First-principles data

[r²SCAN] tetragonal MnPd₇Sb₂Te₂ (I4/mmm): manganese 3d density of states at the Fermi energy per eV per manganese atom = 0.21, palladium 4d density of states at the Fermi energy per eV per palladium atom = 0.21, antimony 5s density of states at the Fermi energy per eV per antimony atom = 0.037, antimony 5p density of states at the Fermi energy per eV per antimony atom = 0.43, tellurium 5s density of states at the Fermi energy per eV per tellurium atom = 0.028, tellurium 5p density of states at the Fermi energy per eV per tellurium atom = 0.50
[r²SCAN] triclinic CaGd₄O₇ (P-1): net spin moment = 0.29 μB/atom
[r2SCAN+rVV10] monoclinic La₆P₂NTe₃ (C2/m): DOS at the Fermi level = 0.47 per eV per atom
[r²SCAN] hexagonal Ba₂Au₁₂Al₇ (P-6): D(E_F) with spin-orbit interaction = 0.31 per eV per atom
[r2SCAN+rVV10] monoclinic Cs₂Y₂NpS₆ (C2/m): Np–S nearest-neighbor distance = 2.71 Å, Y–S nearest-neighbor distance = 2.75 Å, Cs–S nearest-neighbor distance = 3.49 Å
[r²SCAN] BaCa2LaCu (P4/mmm) (remark: metallic, and in good metals electrons carry most of the heat): bulk-to-shear modulus ratio = 1.78, compressional wave velocity = 3.37 km s⁻¹, speed of sound (transverse waves) = 1.91 km s⁻¹, mean sound velocity v_m = 2.12 km s⁻¹, Debye temperature θ_D = 186 K, κ_L,min = 0.34 W m-1 K-1
[r2SCAN+U] FeCr2IrO8 (Cmmm): log-log slope of magnetic moment versus volume = 1.37, inverse volume compressibility = 220 GPa
[r²SCAN] monoclinic zinc pyroarsenate (C2/m): E_above_hull = 10 meV per atom, atomisation energy per atom = 4.07 eV atom⁻¹, density = 4.99 g/cm^3
[r2SCAN+rVV10] NaCl-type mercury(II) telluride: imaginary dielectric function ε_2 (interband only) at 3 eV = 13, imaginary dielectric function ε_2 (interband only) at 5 eV = 4.3
[r2SCAN+rVV10] Rb2VBrCl6 (C2): separation of the two highest valence bands in the VBM spin channel = 0.00 eV
[r²SCAN] rhombohedral LaAl₃Ge₃ (R-3): absolute value of eQV_zz/h at the aluminum nucleus = 0.967 MHz, highest nuclear quadrupole resonance frequency of aluminum = 0.266 MHz, principal EFG component V_zz at the Ge site = 4.50 ×10²¹ V/m², asymmetry parameter of the electric field gradient at Ge = 0.79, absolute value of eQV_zz/h at the germanium nucleus = 21.3 MHz, highest nuclear quadrupole resonance frequency of germanium = 3.37 MHz
[r²SCAN] triclinic Sr₃Ge₂B₆O₁₆ (P-1): elastic constant C24 = 9.8 GPa, elastic constant C25 = 1.2 GPa, elastic constant C26 = 8.9 GPa, elastic constant C34 = 19.2 GPa, elastic constant C35 = 2.1 GPa, elastic constant C36 = -5.0 GPa
[r²SCAN] cubic potassium hexahydridoplatinate(IV) (Fm-3m): density of states effective mass for electrons = 1.2 m0, conduction band effective density of states N_c at 300 K = 3.2e+19 per cm³, CB1–CB2 separation = 2.84 eV, hole effective mass = 4.2 m0, valence-band density-of-states effective mass = 23 m0, effective density of states in the valence band at 300 K = 2.8e+21 per cm³
[r2SCAN+rVV10] monoclinic scandium sesquitelluride (P2₁/m): elastic constant C11 = 64.2 GPa, elastic constant C12 = 20.6 GPa, elastic constant C13 = 24.0 GPa, elastic constant C22 = 79.8 GPa, elastic constant C23 = 22.1 GPa, elastic constant C33 = 70.5 GPa
[r²SCAN] LiNbO3 (Pbcm): E_above_hull = 29 meV per atom, atomisation energy per atom = 6.07 eV atom⁻¹, density = 4.62 g/cm^3; vs expt.: LiNbO3 (R3c): density = 4.7 g/cm³ (single crystal, Li-deficient)
[r²SCAN] hexagonal K₃Ta₃O₆(BO₃)₂ (P-62m): energy offset between the first and second valence bands = 0.00 eV
[HSE] tetragonal Sr₄Ti₃VO₁₂ (I4/mmm): max abs(m) in V atomic spheres = 0.78 μ_B
[r²SCAN] Zr2PtCu (P21/m): volume = 18.4 Å3/atom
[r²SCAN] orthorhombic DyPd₂Si (Pnma): imaginary dielectric function ε_2 (interband only) at 0.5 eV = 49, imaginary dielectric function ε_2 (interband only) at 0.75 eV = 35, imaginary dielectric function ε_2 (interband only) at 1 eV = 28, imaginary dielectric function ε_2 (interband only) at 1.25 eV = 27, imaginary dielectric function ε_2 (interband only) at 1.5 eV = 27, imaginary dielectric function ε_2 (interband only) at 2 eV = 23
[r²SCAN] orthorhombic PdPt₂P (Cmcm): CIELAB lightness = 78, CIELAB a* = 0.00, b* = 7, C* (CIELAB color) = 7
[r2SCAN+SOC] cubic ordered V₃Ge₀.₅Si₀.₅ (Pm-3): magnetic polarization J (spin only) = 0.15 T
[r2SCAN+rVV10] Y8Sb3PTe4 (R-3m), 121Sb Mössbauer spectrum: Sb Mössbauer isomer shift with respect to InSb = 1.69 mm/s, quadrupole coupling eQV_zz at the Sb site = 0.57 mm/s, principal EFG component V_zz at the Sb site = -1.30 ×10²¹ V/m², asymmetry parameter of the electric field gradient at Sb = 0.72
[r²SCAN] orthorhombic Y₄Rh₃Ge (Pmm2): reflectance at 450 nm = 54 %, reflectance at 550 nm = 56 %, reflectance at 633 nm = 58 %, reflectance at 650 nm = 58 %
[r²SCAN] hexagonal Mn₄AuGeN₂ (P-6m2): absolute value of eQV_zz/h at the nitrogen nucleus = 0.204 MHz, highest nuclear quadrupole resonance frequency of nitrogen = 0.184 MHz